Computed values

r²SCAN+rVV10 predicts that HfTa2SnSe8 [P2/m] has an a-axis length of 8.937 Å, a cell length b of 3.652 Å, a unit cell dimension c of 9.126 Å, a mass per unit volume of 7.215 g/cm³, a mean NN distance of 2.599 Å and an angle between the a and c axes of the conventional cell of 94.17 degrees.